| compound | case | theory | remark | result |
|---|---|---|---|---|
| the hcp Ru(0001) / about 10 Å of melt-quenched Ta / hcp Ru(0001) junction | the lowest in energy of 3 small samples, listed from the bottom up, close-packed rows parallel | r²SCAN | a learned potential made the glass | mean Bader partial charge of Ta in the interlayer 0.19 e |
| amorphous InGaZnO4 of low density (4.75 g/cm³) | Zn atom (bonded to 4 O at 1.91 to 2.32 Å), defect-free, quenched sample 3 | HSE06 on r²SCAN geometries | such values missed their lab check; a learned potential made the glass | electric quadrupole interaction constant C_Q(⁶⁷Zn) 35.5 MHz |
| the gas-phase dissociative electron attachment e⁻ + Mg(NH2)2 → Mg(NH2)⁻ + NH2 | - | ωB97M-V//ωB97X-D3(BJ) | not checked against measurements | reaction threshold energy from thermochemistry at 0 K 2.60 eV |
| Ti(CH3NCH2)(N(CH3)2)2Cp adsorbed on N/Ti-terminated TiN(100) | - | optB88-vdW//rev-vdW-DF2 | the same calculation in rev-vdW-DF2 missed its lab check | formation energy taking Ti(s), CH4(g), NH3(g) and H2(g) as the reference states 7.32 eV |